At the DFT-r2SCAN level, TaW4GeB2 (I4/mcm) shows an E_f of -0.23 eV atom⁻¹.